DFT results

| Crystal | Symmetry | Case | Theory | Density of states within about 0.4 eV of the Fermi level [states/eV per atom] |
|---|---|---|---|---|
| Y8Sb3PTe4 | R-3m | neutral Sb vacancy, 32-atom cell | r2SCAN+SOC | 0.438 |
| tetragonal Cu2La4O | I4/mmm, No. 139 | substitutional sulfur on the oxygen site, 1 in 5 | HSEsol | 0.673 |
| MgRh2 | Fd-3m | - | HSE12s | 0.556 |
| tetragonal CNNbTi | I41md, No. 109 | substitutional tantalum on the niobium site, 1 in 8 | HISS | 0.244 |
| Nb3Mo3CN5 | P3m1 | B substituting for C, 1 in 4 | r2SCAN+D3(BJ)-ATM+SOC | 0.438 |
| cubic Co7Ge6Zr4 | Im-3m, No. 229 | - | HISS | 0.476 |
| tetragonal Au2CaMg2 | I4/mmm, No. 139 | substitutional lithium on the magnesium site, 1 in 10 | r2SCAN+SOC | 0.395 |
| orthorhombic Nb2Ni3Rh3 | Pmmm, No. 47 | neutral interstitial oxygen, 32-atom cell | r2SCAN+rVV10 | 0.591 |
| tetragonal BiCaPd6 | P4/mmm, No. 123 | substitutional zirconium on the calcium site, 1 in 4 | vdW-DF | 0.395 |
| orthorhombic Ge3La2Rh4Sc | C222, No. 21 | substitutional bismuth on the germanium site (8-fold site), 1 in 9 | r²SCAN | 0.549 |
| cubic ordered V3Sn0.5Ge0.5 | Pm-3, No. 200 | neutral tin vacancy defect, 32-atom cell | LDA | 1.445 |
| tetragonal CrIr2Zn | P4/mmm, No. 123 | - | GAM | 0.779 |